| Crystal | Space group | Case | Method | Remark | Energy of substitution [eV] |
|---|---|---|---|---|---|
| A15 Nb3Si | #223 | silicon-site germanium (Ge_Si), 1 in every 8 substituted | hybrid DFT (HSE06) | - | 0.2 |
| hexagonal Nb2CN | #187 | carbon-site silicon (Si_C), 1 in every 8 substituted | TM | doubtful: it includes the strain energy of another functional's geometry | 3.8 |